DFT results

rev-vdW-DF2//r²SCAN+rVV10 gives the reaction Hf* + 4 F* + 2 H2(g) → Hf vacancy + HfH2F2(g) + 2 HF(g) at a top Hf atom (originally bonded to 6 F) on HfF4(100) (1.52 nm² cell) (remark: r2SCAN+rVV10 missed its lab check on which materials etch) a net reaction energy per atom removed of 7.07 eV. HSE06-D3(BJ)//r²SCAN+rVV10 predicts that the reaction Al* + 3 F* + 3 Zn(C2H5)2(g) → Al(C2H5)3(g) + 3 ZnF(C2H5)(g) at the added Al atom (originally bonded to 5 F) on α-AlF3(01-12) + 1 AlF3 (1.92 nm² supercell) (remark: r2SCAN+rVV10 missed its lab check on which materials etch) has a net reaction energy per atom removed of 5.41 eV. ωB97M-V//r²SCAN+rVV10 predicts that the reaction Al* + 3 F* + CO(g) → Al vacancy + AlF3(CO)(g) at a top Al atom (originally bonded to 3 O and 3 F) on fluorinated α-Al2O3(0001), with 15.3 F per nm² (1.37 nm² cell) (remark: not checked against measurements) has a net reaction energy per atom removed of 4.05 eV. ωB97M-V//r²SCAN+rVV10 gives the reaction Zr* + 4 F* + 2 CH3OH(g) → Zr vacancy + ZrF2(OCH3)2(g) + 2 HF(g) at a top Zr atom (originally bonded to 6 F) on β-ZrF4 (-111) facet (1.80 nm² supercell) (remark: r2SCAN+rVV10 missed its lab check on which materials etch) a net reaction energy per atom removed of 3.53 eV. HSE06-D3(BJ)//r²SCAN+rVV10 predicts that the reaction Hf* + 4 F* + 2 NH3(g) → Hf vacancy + HfF4(NH3)2(g) at a top Hf atom (originally bonded to 6 F) on HfF4 (amorphous) (1.39 nm² supercell) (remark: not checked against measurements; one site of one small amorphous model) has a net reaction energy per atom removed of 0.82 eV. RPBE//r²SCAN+rVV10 gives the reaction Hf* + 4 F* + 3 NH3(g) → Hf vacancy + HfF(NH2)3(g) + 3 HF(g) at a top Hf atom (originally bonded to already come out onto the surface, 6.3 Å from its site, and has 6 F) on fluorinated (-111) facet of m-HfO2 carrying 18.3 F per square nanometre (for a reconstructed variant of the surface, lateral cell area 1.31 nm²) (remark: r2SCAN+rVV10 missed its lab check on which materials etch; the surface has many rebuilt forms, and lower ones may exist; the surface is metastable, as it has a lower form) a net reaction energy per atom removed of 4.71 eV.